Compound	Case	Method	Remark	Result
H-covered Si(001)-2×1 with unrebonded SB steps	reaction SnH4(g) + H* → SnH3* + H2(g) (exchange with a surface group; the molecule's Sn atom gives one of its own H atoms to the leaving group, and takes the surface's) at a surface Si atom at a step's edge, surface cell area 4.73 nm²	HSE06-D3(BJ)//r²SCAN+rVV10	not checked against measurements	adsorption energy of the reactant before it reacts (negative values mean binding) -0.35 eV; reaction energy ΔE, separated reactants → separated products -0.50 eV; reaction energy from separated reactants to adsorbed products, before desorption -0.57 eV; desorption energy of the gas-phase product 0.08 eV
hydroxylated α-cristobalite SiO2(101) (4.9 OH/nm², single silanols)	etch step (*O)2SiCl2 + HCl(g) → (*O)SiCl3 + *OH (HCl breaking the Si-O back bond; once the site has reacted with 1 HCl), 1.63 nm² supercell	RPBE//r²SCAN+rVV10	not checked against measurements	ΔE_ads prior to reaction (< 0 when bound) -0.10 eV; energy of the product state with respect to the non-interacting reactants 1.09 eV; reaction energy from separated reactants to product at the most favorable site found 0.19 eV